According to PBEsol, Mn at the Σ19 (331)[1-10] symmetric-tilt GB of fcc Cu (occupying Cu lattice sites, 3.59 solutes per nm²) has a magnetic moment of the Mn solute of 3.35 μ_B.

According to LDA, Mn at the Σ3(112)[1-10] symmetric tilt GB in fcc Ir (occupying Ir lattice sites, 2.76 solutes per nm²) has a magnetic moment of the Mn solute of 2.37 μ_B.